Calculated properties

* Cu5O4Rb3 (P-1): r2SCAN bulk modulus B 20 GPa